Computed values

CaAgGe2O6 [C2/c] by HSE06 hybrid DFT => calculated band gap 2.01 eV
FrAuBr2Cl [I4/mmm, #139] by r2SCAN+rVV10 shifted to the HSE06 gap => optical absorption edge at 10 μm⁻¹ (direct transitions only) 0.93 eV, ideal solar conversion efficiency of a 0.5 micron thick PV cell without phonon-assisted absorption 27.2 %
ScRhBi [F-43m, #216] by r2SCAN meta-GGA => NN Rh–Bi separation 2.78 angstrom, NN Sc–Rh separation 2.78 angstrom
alpha-cobalt diiodide [P-3m1, #164] by r2SCAN+U+rVV10 => dE_g/dP -49.5 meV/GPa, calculated band gap volume deformation potential 0.95 eV, calculated aV (lowest direct gap) 0.99 eV, logarithmic volume derivative of the magnetic moment 0.06, bulk modulus (K) 19.2 GPa [lab value: pressure slope of the gap = -82 meV/GPa (single crystal, 298 K, charge-transfer gap, linear fit under pressure, near-IR absorption edge)]